Computed values

With HSE06, we obtain for NaTlMoCl<sub>6</sub> (space group P-31c) a calculated smallest direct gap of 1.52 eV. With HSE06, we obtain for Cs3SbO4 (space group Pnma) a calculated smallest direct gap of 4.65 eV, a calculated energy gap including spin-orbit interaction of 4.64 eV and a calculated minimum vertical band gap in the presence of SOC of 4.64 eV.